Calculated properties

## Ni2MoTaTi2 (space group No. 99)
PBEsol results
min. optical phonon freq. at Γ (imag. as negative): 67.64 cm⁻¹

## Al3Sc9SO2 (space group No. 164), in the unit cell of Y9Al3SO2
r2SCAN results
mean density of states in a window of roughly ±0.4 eV centred on EF: 0.973 states/eV per atom

## Cu8In3Sn (space group R3m)
PBEsol results
min. optical phonon freq. at Γ (imag. as negative): 53.96 cm⁻¹

## HgCdSSe (space group No. 46), under biaxial strain of +3% in the (001) plane
r2SCAN results
theoretical smallest direct gap: 0.160 eV